At the DFT-PBEsol level, Cd2HgTe3 in I-4m2, #119 shows an a of 4.617 Å and a lattice parameter c of 19.43 Å.
According to DFT-PBEsol, Ru2GeSi in P21 has an a of 4.755 Å, a b-axis length of 4.763 Å, a lattice parameter c of 4.770 Å, a ρ of 9.312 g/cm³, an average nearest-neighbour interatomic distance of 2.412 Å and a β (conventional cell) of 90.95 degrees.
According to rVV10, TaMoSe3Te in P3m1, #156 has an a of 3.488 Å and a lattice parameter c of 13.30 Å.
At the DFT (LDA) level, Fe_Mn in MnCr2S4 in I4_1/amd, #141 (site fraction 1/4) (remark: doubtful) shows an a of 6.831 Å, a lattice parameter c of 9.627 Å, a mean dopant-site bond length (CN = 4) of 2.139 Å and a change in average atomic volume of -1.188 %.